Crystal, System, Functional, Remark, Excess stress per face along the cell's 7.00 Å edge (positive if tensile) [N/m], Excess stress per face perpendicular to the cell's 7.00 Å edge (positive if tensile) [N/m], Magnitude of the shear excess stress per face along the cell's 7.00 Å edge [N/m]
isolated slab with 5 metal-atom layers built from bulk ferroelectric Pca21 HfO2 in the (111) orientation, "polar axis c, at -1.5% biaxial strain, bare", r²SCAN+rVV10, not checked against measurements; includes the effect of the field from its faces' net charge, 3.42, 4.46, 0.25